Simulation summary

Formula  Space group  Method  Cell volume per atom [Å³/atom]
Cu3Ni(OH)6Br2  R-3m  r2SCAN+U  10.9